crystal, space group, functional, E_f [eV atom⁻¹]
MoCa₆TeO₁₂, R3̄, r²SCAN, -2.78